First-principles data

The reaction [C4H4N]* + HfCp(NMe2)3 → NMe2* + [C4H4N]Hf(C5H5)(NMe2)2 (HfCp(NMe2)3 = (cyclopentadienyl)tris(dimethylamido)hafnium) at a full inhibitor layer of pyrrole (bound by pyrrole + OH* → C4H4N* + H2O; 3.3 per nm²) on OH-terminated amorphous HfO2 (6.7 OH nm⁻²) (10 Pa gas pressure, 1.19 nm² cell) was studied in transition-state theory on HSE06-D3(BJ)//r2SCAN+rVV10 (remark: not checked against measurements; an unconfirmed saddle; one patch of a glass that a learned potential made; with estimated vibrations), where its Ea(from adsorbed state, 250 °C) in the Arrhenius rate law equals 1.33 eV, its log10 k_fwd (k_fwd in s⁻¹, adsorbed reactant) at 250 °C equals -3.3, its log10 of the reverse rate constant in s⁻¹ at 250 °C equals -0.1 and its base-10 logarithm of the reactive sticking coefficient, 250 °C equals -12.8.
The reaction RuO4 → RuO3* + O* at a full inhibitor layer of 1,2,4-triazole (bound by triazole → C2H2N3* + ½ H2; 5.4 per nm²), less one molecule per cell, on Cu(111) (clean surface) (10 Pa gas pressure, 1.48 nm² cell) was studied in transition-state theory on rev-vdW-DF2//r2SCAN+rVV10 (remark: not checked against measurements; an unconfirmed saddle; the inhibitors move aside, over an unknown barrier; with estimated vibrations), where its Ea(from adsorbed state, 250 °C) in the Arrhenius rate law equals 1.06 eV, its log10 k_fwd (k_fwd in s⁻¹, adsorbed reactant) at 250 °C equals 3.0, its log10 of the reverse rate constant in s⁻¹ at 250 °C equals 10.0 and its log₁₀ of the forward reaction rate per surface site (s⁻¹) at 250 °C, back reaction ignored equals 3.0.
Within transition-state theory on r2SCAN+rVV10, the reaction O-H* + MoO2Cl2 → O-MoO2Cl* + HCl at a full inhibitor layer of isopropanol (bound by iPrOH + OH* → C3H7O* + H2O; 3.6 per nm²) on OH-terminated amorphous Al2O3 (7.2 OH nm⁻²) (10 Pa gas pressure, 1.11 nm² cell) (remark: not checked against measurements; one patch of a glass that a learned potential made; the slab has a lower form; with estimated vibrations) is found to have an Ea(from adsorbed state, 400 °C) in the Arrhenius rate law of 0.55 eV, a base-10 logarithm of the Arrhenius A factor for reaction from the adsorbed precursor state in s⁻¹ at 400 °C of 13.2, a log10 k_fwd (k_fwd in s⁻¹, adsorbed reactant) at 400 °C of 9.1, a log10 of the reverse rate constant in s⁻¹ at 400 °C of 12.0 and a base-10 logarithm of the reactive sticking coefficient, 400 °C of -5.2.
The reaction C5H7O2* + H2O → Hacac + OH* at a full inhibitor layer of acetylacetone (enol) (bound by Hacac + NH2* → C5H7O2* + NH3; 3.4 per nm²) on amorphous Si3N4 with 4.3×10¹⁴ cm⁻² NH2 and 4.3×10¹⁴ cm⁻² NH (10 Pa gas pressure, 1.16 nm² cell) was studied in transition-state theory on HSE06-D3(BJ)//r2SCAN+rVV10 (remark: r2SCAN+rVV10 missed its lab check on layers' densities and losses; a higher saddle may lie on the way; its edge-sharing tetrahedra may be unusually reactive; one patch of a glass that a learned potential made; the slab has a lower form), where its Ea(from adsorbed state, 250 °C) in the Arrhenius rate law equals 0.91 eV, its log10 k_fwd (k_fwd in s⁻¹, adsorbed reactant) at 250 °C equals 2.0, its log10 of the reverse rate constant in s⁻¹ at 250 °C equals -2.8 and its base-10 logarithm of the reactive sticking coefficient, 250 °C equals -10.8.
Within transition-state theory on optB88-vdW//r2SCAN+rVV10, the reaction O-H* + Hf(NO3)4 → O-Hf(NO3)3* + HNO3 at a full inhibitor layer of acetic acid (bound by AcOH + OH* → C2H3O2* + H2O; 3.4 per nm²), less one molecule per cell, on amorphous SiO2 with 4.1 OH per nm² (1.45 nm² cell, gas at 10 Pa) (remark: not checked against measurements; one patch of a glass that a learned potential made; the slab has a lower form; with estimated vibrations) is found to have an Ea(from adsorbed state, 250 °C) in the Arrhenius rate law of 0.70 eV, a log10 k_fwd (k_fwd in s⁻¹, adsorbed reactant) at 250 °C of 6.3, a log10 of the reverse rate constant in s⁻¹ at 250 °C of 12.8 and a base-10 logarithm of the reactive sticking coefficient, 250 °C of -0.1.
Within transition-state theory on rev-vdW-DF2//r2SCAN+rVV10, the reaction Ru(tmm)(CO)3 → Ru(tmm)(CO)2* + CO* (Ru(tmm)(CO)3 = tricarbonyl(trimethylenemethane)ruthenium) at a full inhibitor layer of HCOOH (bound by HCOOH → CHO2* + ½ H2; 5.6 per nm²), less one molecule per cell, on bare (100) face of TiN (10 Pa gas pressure, 1.78 nm² cell) (remark: not checked against measurements; from a constrained structure, not a true saddle; its electronic state is in doubt; the top may be a constrained point on the way into the layer; with estimated vibrations) is found to have an Ea(from adsorbed state, 250 °C) in the Arrhenius rate law of 1.56 eV, a log10 k_fwd (k_fwd in s⁻¹, adsorbed reactant) at 250 °C of -1.9, a log10 of the reverse rate constant in s⁻¹ at 250 °C of 7.4 and a log₁₀ of the forward reaction rate per surface site (s⁻¹) at 250 °C, back reaction ignored of -8.9.
Within transition-state theory on optB88-vdW//r2SCAN+rVV10, the reaction HfCl4 → HfCl3* + Cl* at a full inhibitor layer of trimethylamine (bound by NMe3 → C3H8N* + ½ H2; 3.4 per nm²) on W(110) (clean surface) (10 Pa gas pressure, 1.48 nm² cell) (remark: not checked against measurements; from a constrained structure, not a true saddle; the inhibitors move aside, over an unknown barrier; the top may be a constrained point on the way into the layer; with estimated vibrations) is found to have an Ea(from adsorbed state, 250 °C) in the Arrhenius rate law of 0.27 eV, a log10 k_fwd (k_fwd in s⁻¹, adsorbed reactant) at 250 °C of 9.5, a log10 of the reverse rate constant in s⁻¹ at 250 °C of 7.2 and a log₁₀ of the forward reaction rate per surface site (s⁻¹) at 250 °C, back reaction ignored of 1.5.
Within transition-state theory on r2SCAN+rVV10, the reaction [C4H10O3P]* + Ru(tmm)(CO)3 → [C4H10O3P]Ru(tmm)(CO)2* + CO (Ru(tmm)(CO)3 = tricarbonyl(trimethylenemethane)ruthenium) at a full inhibitor layer of butylphosphonic acid (bound by BuPO3H2 → PC4H10O3* + ½ H2; 5.9 per nm²) on Mo(110) (clean surface) (10 Pa gas pressure, 1.54 nm² cell) (remark: not checked against measurements; from a constrained structure, not a true saddle; with estimated vibrations) is found to have an Ea(from adsorbed state, 250 °C) in the Arrhenius rate law of 7.44 eV, a base-10 logarithm of the Arrhenius A factor for reaction from the adsorbed precursor state in s⁻¹ at 250 °C of 10.8, a log10 k_fwd (k_fwd in s⁻¹, adsorbed reactant) at 250 °C of -60.8 and a base-10 logarithm of the reactive sticking coefficient, 250 °C of -75.9.
The reaction Ru(EtCp)2 → C14H17Ru* + H* (by C-H scission; Ru(EtCp)2 = bis(ethylcyclopentadienyl)ruthenium) at a full inhibitor layer of aniline (bound by aniline → C6H6N* + ½ H2; 1.9 per nm²), less one molecule per cell, on Ru(0001) (clean surface) (10 Pa gas pressure, 1.57 nm² cell) was studied in transition-state theory on r2SCAN+rVV10 (remark: not checked against measurements; with estimated vibrations), where its Ea(from adsorbed state, 250 °C) in the Arrhenius rate law equals 0.36 eV, its base-10 logarithm of the Arrhenius A factor for reaction from the adsorbed precursor state in s⁻¹ at 250 °C equals 13.1, its log10 k_fwd (k_fwd in s⁻¹, adsorbed reactant) at 250 °C equals 9.6, its log10 of the reverse rate constant in s⁻¹ at 250 °C equals 6.2 and its base-10 logarithm of the reactive sticking coefficient, 250 °C equals 0.0.
Within transition-state theory on ωB97M-V//r2SCAN+rVV10, the reaction AcOH → C2H3O2* + H* (AcOH = acetic acid) on AlN(0001), with NH2 on three in four of the top Al atoms and NH3 on the rest (1.00 nm² cell, gas at 10 Pa) (remark: r2SCAN+rVV10 missed its lab check on sticking probabilities; the polar slab has an unscreened field) is found to have an Ea(from adsorbed state, 250 °C) in the Arrhenius rate law of 0.02 eV, a log10 k_fwd (k_fwd in s⁻¹, adsorbed reactant) at 250 °C of 12.1, a log10 of the reverse rate constant in s⁻¹ at 250 °C of 11.2 and a log₁₀ of the forward reaction rate per surface site (s⁻¹) at 250 °C, back reaction ignored of 4.3.
Within transition-state theory on r2SCAN+rVV10, the reaction Hf(NMe2)4 → Hf(NMe2)3* + NMe2* (Hf(NMe2)4 = tetrakis(dimethylamido)hafnium) on bare C54 TiSi2(001) surface (10 Pa gas pressure, 1.57 nm² cell) (remark: this method missed its lab check on sticking probabilities; the slab has a lower form) is found to have an Ea(from adsorbed state, 250 °C) in the Arrhenius rate law of 0.67 eV, a base-10 logarithm of the Arrhenius A factor for reaction from the adsorbed precursor state in s⁻¹ at 250 °C of 12.7, a log10 k_fwd (k_fwd in s⁻¹, adsorbed reactant) at 250 °C of 6.3, a log10 of the reverse rate constant in s⁻¹ at 250 °C of 4.3 and a log₁₀ of the forward reaction rate per surface site (s⁻¹) at 250 °C, back reaction ignored of 4.1.